Simulation summary

Q: What does r2SCAN+rVV10 give for a (0001) slab in vacuum with 2 cation layers cleaved from bulk wurtzite ZnO (space group P6_3mc) (2×2 cell, with 2 × (OH⁻ added on the positive face and H⁺ added on the negative face) per 36 Å² cell) (remark: not checked against measurements)?
A: The surface stress along the cell's 6.46 Å edge (positive if tensile) is 0.95 N/m, the surface stress perpendicular to the cell's 6.46 Å edge (positive if tensile) is 0.83 N/m and the magnitude of the shear surface stress along the cell's 6.46 Å edge is 0.01 N/m.